4H-silicon carbide (space group No. 186), Cu_{i}, 4H structure, net charge +1 by r²SCAN (remark: such values missed their lab check; the frozen core may make Si's shifts 10 to 20% too large) -> initial-state contribution to the Si 2p XPS binding-energy shift from the pristine crystal, averaged over 6 atoms 2.3 Å from the defect centre 0.74 eV